DFT results

When Tb3Cu4Sn4 (Immm) is calculated with DFT-r2SCAN, the ρλ along the worst axis is 51.5 ×10⁻¹⁶ Ω m².